| compound | case | functional | remark | reaction barrier measured from the adsorbed reactant [eV] |
|---|---|---|---|---|
| SiH2F(a) → SiHF(a) + H(a) on the Mo(321) facet | - | rev-vdW-DF2 | this method missed its lab check | 0.07 |
| RuO(chd)* dissociation to RuO* + chd* on the (10-15) surface of ruthenium | chd: 1,3-cyclohexadiene | rev-vdW-DF2 | this method missed its lab check | 0.52 |